First-principles data

When a substitutional aluminum impurity at the indium site in In2Ag9Sr3 [C2/m, No. 12] (sublattice concentration 1/4) is calculated with DFT-r2SCAN, the lattice constant a is 14.81 Å, the lattice constant b is 9.761 Å, the lattice constant c is 4.739 Å, the mean distance from the doped site to its 8 nearest neighbours is 2.892 Å and the change in volume per atom is -1.049 %.